Compound	Case	Method	Remark	Quadrupole coupling C_Q of ¹⁷O [MHz]	Field-gradient asymmetry η
amorphous InGaZnO4 cooled from the melt at 270 K/ps	O atom (bonded to 3 Ga; 3.06 Å from the defect) at an O vacancy holding one H (charge -1; as H on metal; the missing O was bonded to 2 In and 1 Ga; nearest metals Ga at 1.6 Å, In at 2.1 Å, In at 2.7 Å, Ga at 3.5 Å and Ga at 3.6 Å)	r²SCAN	such values missed their lab check; a learned potential made the glass; it may ionize in a larger cell; metals trap two of the electrons, and in HSE06 such forms are almost never as stable as charge +1	6.93	0.39